Computed values

1. Pt8NiAg (space group P2/m, #10): DFT (r2SCAN) (remark: doubtful) volume 15 Å³ per atom
2. Ag2Cu2TiS4 (space group I-42m): DFT (r2SCAN) formation energy -0.7 eV per atom
3. FrInO2 (space group I-42d, #122), uniaxial strain ε = +2% along [100]: DD-r2SCANH calculated smallest direct gap 4.200 eV
4. KSmSe2 (space group R-3m, #166): DFT (r2SCAN) density of states within about 0.2 eV of the Fermi level 1.261 states/eV per atom, mean Fermi velocity 0.481 10⁵ m/s, spin polarisation near the Fermi level 99.38 %, largest spin moment on one atom 5.276 μB
5. Sc2HfGa (space group P4/mmm, #123): DFT (PBEsol) volume 20 Å³ per atom
6. NbVWSi6 (space group Fmm2, #42): DFT (PBEsol) elastic Debye temperature 666.4 K
7. MgZr4Cu (space group P4/mmm, #123): DFT (r2SCAN) volume 21 Å³ per atom
8. Tl3OI (space group Pm-3m, #221): HISS+SOC (remark: doubtful: the gap is so narrow that the bands may be crossed or inverted) calculated smallest direct gap 0.063 eV